Simulation summary

PBEsol at r²SCAN's lattice gives a complex of Si substituting for Al and Zn substituting for Al (Si(Al)–Zn(Al)) in wurtzite aluminum nitride in P6₃mc (defect charge 0, C1 point symmetry) a mean distance from Si to 4 N neighbours (for the defect's Si) of 1.775 Å.